Calculated properties

compound & case & functional & remark & result \\
\hline
reaction Rh(CH2CHCHCH2)(Cp)* → Rh(cyclo[CCHCHCHCH])(CH2CHCHCH2)* + H* on Rh(211) precovered with 1.7 (Cp) per nm² & 1.78 nm² cell & harmonic transition-state theory on optB88-vdW//rev-vdW-DF2 & the same calculation in rev-vdW-DF2 missed its lab check on clean surfaces' barriers; the layer rearranges into a higher form than its reference, and a lower one may exist; the search may have missed a lower arrangement of the layer; may be too fast, as any rise to the separated fragments isn't counted & log10 of the forward rate constant in s⁻¹ (200 °C) 7.9; log10 of the forward rate constant in s⁻¹ (300 °C) 8.8; log10 of the forward rate constant in s⁻¹ (400 °C) 9.4; log10 of the reaction probability per collision from the gas (300 °C, if the layer doesn't block it) 0.0 \\
CCCHCHO* dissociation to CHCHCC* + O* at the (100) surface of iridium & - & harmonic transition-state theory on rev-vdW-DF2 & this method missed its lab check on barriers & log10 of the forward rate constant in s⁻¹ (200 °C) 3.9; log10 of the forward rate constant in s⁻¹ (300 °C) 5.5; log10 of the forward rate constant in s⁻¹ (400 °C) 6.6; log10 of the backward rate constant in s⁻¹ (300 °C, per site at unit coverages) 2.7 \\
MoO2Cl2* → MoOCl2* + O* on Mo(321) precovered with 7.2 Cl/nm² & 1.11 nm² cell & harmonic transition-state theory on RPBE//rev-vdW-DF2 & the layer rearranges into a higher form than its reference, and a lower one may exist; may be too fast, as any rise to the separated fragments isn't counted & log10 of the forward rate constant in s⁻¹ (200 °C) 7.8; log10 of the forward rate constant in s⁻¹ (300 °C) 8.7; log10 of the forward rate constant in s⁻¹ (400 °C) 9.3; log10 of the reaction probability per collision from the gas (300 °C, if the layer doesn't block it) -7.5 \\
the reaction HCHO* → CH2* + O* on Ru(0001) precovered with 2.0 CH2CHCHCH2 per nm² & 1.02 nm² cell & harmonic transition-state theory on optB88-vdW//rev-vdW-DF2 & the same calculation in rev-vdW-DF2 missed its lab check on clean surfaces' barriers & log10 of the forward rate constant in s⁻¹ (200 °C) 3.5; log10 of the forward rate constant in s⁻¹ (300 °C) 5.3; log10 of the forward rate constant in s⁻¹ (400 °C) 6.5; log10 of the backward rate constant in s⁻¹ (300 °C, per site at unit coverages) -2.8 \\
CH3NH2* → CH3NH* + H* step on the (101) face of Al/Cu-terminated θ-CuAl2 & - & harmonic transition-state theory on optB88-vdW//rev-vdW-DF2 & the same calculation in rev-vdW-DF2 missed its lab check on barriers & log10 of the forward rate constant in s⁻¹ (200 °C) 4.5; log10 of the forward rate constant in s⁻¹ (300 °C) 6.0; log10 of the forward rate constant in s⁻¹ (400 °C) 7.0; log10 of the backward rate constant in s⁻¹ (300 °C, per site at unit coverages) 2.6; log10 of the reaction probability per collision from the gas (300 °C) -1.7 \\